When rhombohedral ZnHg2PbTe4 (space group R3m, #160) is calculated with PET-OMAD-S (machine-learned potential), the formation energy from the elements is -0.17 eV/atom.
When tetragonal Ga5IrFe4 (space group P4/mmm, #123) is calculated with MS-B86bl (remark: doubtful: it includes the strain energy of another functional's geometry), the formation energy from the elements is -0.13 eV/atom.
When monoclinic C8H4As2 (space group P21/c, #14) is calculated with r2SCAN+D3(BJ), the formation energy from the elements is 0.37 eV/atom.
When orthorhombic SbAl7As8 (space group Pmm2, #25) is calculated with r²SCAN, the formation energy from the elements is -0.45 eV/atom.
When BeMg3S2Se2 (space group R3m) is calculated with r²SCAN, the formation energy from the elements is -1.33 eV/atom.
We ran r²SCAN on tetragonal NiAu5P (space group P4/mmm, #123) and found that its formation energy from the elements is 0.20 eV/atom.
We ran rVV10 on Hf4Se5S3 (space group Pm) (Pm order with 54% unlike pairs) and found that its formation energy from the elements is -1.43 eV/atom.
We ran r²SCAN on orthorhombic GaNiAu4 (space group Cmmm, #65) and found that its formation energy from the elements is -0.05 eV/atom.
When Ag3TaSSe3 (space group R3m) is calculated with r²SCAN, the formation energy from the elements is -0.52 eV/atom.
We ran r²SCAN on cubic TiBaSe3 (space group Pm-3m, #221) and found that its formation energy from the elements is -1.67 eV/atom.
When tetragonal ScYGe (space group I4/mmm, #139) is calculated with LDA (remark: doubtful: it includes the strain energy of another functional's geometry), the formation energy from the elements is -0.81 eV/atom.
When monoclinic GaWP (space group C2, #5) is calculated with MACE-MPA-0 (machine-learned potential), the formation energy from the elements is -0.06 eV/atom.
When tetragonal Al3Co4 (space group I4/mmm, #139) is calculated with PBEsol, the formation energy from the elements is -0.24 eV/atom.
When orthorhombic SnHg5Se4Te2 (space group Pmm2, #25) is calculated with BLYP (remark: doubtful: it includes the strain energy of another functional's geometry), the formation energy from the elements is -0.05 eV/atom.
When FeIr2Ge (space group Fm-3m) is calculated with RPA@PBEsol (remark: doubtful: it includes the strain energy of another functional's geometry), the formation energy from the elements is -0.09 eV/atom.
We ran PBEsol on Ir3NiSi2 (space group Ibam) and found that its formation energy from the elements is -0.48 eV/atom.